DFT results

## orthorhombic YRu2RhSi2 in Cmmm
PET-OMat-S (machine-learned potential) results
atomic volume: 16 Å³/atom

## Li3Cd in Fm-3m
SCAN results
atomic volume: 18 Å³/atom